Computed values

## Sr4NF5 (space group Immm)
r²SCAN results
ΔHf: -3.3 eV atom⁻¹

## Sr₂LaPd₉ (space group P6₃/mmc)
r²SCAN results
ΔHf: -0.6 eV atom⁻¹

## SrNi₄Ga₂ (space group I4/mcm)
r²SCAN results
ΔHf: -0.3 eV atom⁻¹

## Sm₂Fe₃Si₅ (space group P4/mnc)
r²SCAN results
ΔHf: -0.5 eV atom⁻¹